DFT results

1. PtAu2 in No. 71: r²SCAN volume 16.7 Å³/atom
2. Ge3Si in No. 156, -1% biaxial strain in the (0001) plane: r²SCAN lattice constant a 3.909 Å, lattice constant c 6.539 Å, density 4.721 g/cm³, mean distance to the nearest neighbour 2.404 Å, shortest distance from Ge to its first shell of neighbours 2.395 Å, longest distance from Ge to its first shell of neighbours 2.462 Å
3. AuPtCa2 in No. 38: PBEsol (remark: without LO-TO splitting) top optical phonon 206 cm-1
4. Al2ZrSr2BaO9 in No. 164, +0.5% biaxial strain in the (0001) plane: HSE06 calculated band gap 0.00 eV
5. Zr2ScN in No. 65: PBEsol volume 17.7 Å³/atom
6. ZrNiCuAl in F-43m: rev-vdW-DF2 (remark: without LO-TO splitting) top optical phonon 269 cm-1
7. Ge5SnS5Te in P3m1: HSE06 (remark: doubtful: it relaxed to a cell whose proportions differ from the given one's by over 8%) energy of formation -0.12 eV/atom
8. ZrMg2O4 in No. 74: r²SCAN+D3(BJ) volume 11.7 Å³/atom
9. normal spinel Al2MgO4, +2.4% uniaxial strain along [111], other dimensions held: LDA energy relative to the unstrained cell 6.504 meV/atom, uniaxial stress, positive in tension 9.193 GPa
10. CdCaK2Sb2 in No. 115: r²SCAN (remark: without LO-TO splitting) top optical phonon 208 cm-1
11. Al2PSb in No. 160, +1.5% uniaxial strain along [0001]: PBEsol volume 24.8 Å³/atom
12. V2LuYO8 in No. 82: HSE06 (remark: doubtful) mean electron mass 2.41 m_e
13. NiTaAs in No. 194: HSE06 calculated band gap 0.00 eV
14. Hg2AgBS4 in No. 31: PBEsol elastic Debye temperature 227.6 K
15. Al4In2P3Sb3 in No. 156: MACE-MPA-0 (machine-learned potential) elastic constant C44 19.90 GPa, Poisson's ratio (Hill average) 0.331, Vickers hardness (empirical estimate) 3.512 GPa, longitudinal speed of sound in a polycrystal 4.716 km/s, transverse speed of sound in a polycrystal 2.372 km/s, elastic Debye temperature 265.2 K
16. ZnSiN2 in No. 160: MACE-MPA-0 (machine-learned potential) elastic constant C44 68.50 GPa, Poisson's ratio (Hill average) 0.274, longitudinal speed of sound in a polycrystal 7.747 km/s, transverse speed of sound in a polycrystal 4.322 km/s, elastic Debye temperature 647.0 K
17. Nb3Ta3As3Sb2P in No. 5, at 6 GPa: r²SCAN longest distance from Nb to its first shell of neighbours 2.713 Å, change in volume -3.350 %
18. Sn2GePb5 in Pm, +1.5% biaxial strain in the (001) plane: PBEsol volume 37.9 Å³/atom
19. AlGa5P4Sb2 in No. 25, -0.75% biaxial strain in the (001) plane: HSE06 calculated band gap 1.01 eV
20. InYI4 in No. 12: vdW-DF3-opt1 (remark: without LO-TO splitting) top optical phonon 175 cm-1
21. B3PAsSb in No. 156, at 2 GPa: HSE06 calculated smallest direct gap 2.394 eV
22. Bi5Ti2S12 in No. 12: BEEF-vdW density of states within about 0.4 eV of the Fermi level 0.464 states/eV per atom
23. VLuBa2O6 in No. 225: PET-OMAD-S (machine-learned potential) (remark: without LO-TO splitting) top optical phonon 721 cm-1
24. YSi2TaO8 in I-4m2: MS0 energy of formation -3.11 eV/atom
25. GaPt2Ag4Ge in No. 187, on the lattice of Mg4Pt2GaGe: HSE06 density of states within about 0.2 eV of the Fermi level 0.336 states/eV per atom
26. AgAu3Sc2 in No. 99: PET-OMat-S (machine-learned potential) (remark: without LO-TO splitting) top optical phonon 227 cm-1
27. ZrCuZn2 in F-43m, on the lattice of ZrAuZn2: HSE06 calculated band gap 0.00 eV
28. CaAg2SeTe in P3m1: HSE06 density 6.014 g/cm³, mean distance to the nearest neighbour 2.838 Å, lattice constant a 4.487 Å, lattice constant c 7.323 Å, mean distance from the Ca site to its 12 nearest neighbours 3.465 Å
29. CdCs2S2 in No. 72, +1.6% biaxial strain in the (010) plane: r²SCAN lattice constant a 7.549 Å, lattice constant b 13.88 Å, lattice constant c 6.874 Å, density 4.080 g/cm³, mean distance to the nearest neighbour 2.971 Å, shortest distance from Cs to its first shell of neighbours 3.536 Å
30. Ni2B in No. 140, +2% biaxial strain in the (001) plane: PET-MAD-S 1.6 (machine-learned potential) energy relative to the unstrained cell 7.914 meV/atom, mean in-plane stress, positive in tension 7.386 GPa
31. BaAl2AgSi in I4mm: WC calculated band gap 0.00 eV
32. AlGaIn2Sb3P in No. 1: r²SCAN hole mass (harmonic mean over directions) 0.110 m_e, highest zone-centre vibration of the computed cell 387.1 cm⁻¹, energy of mixing from In2GaAlP4 and In2GaAlSb4 in the I-4 structure 26.55 meV/atom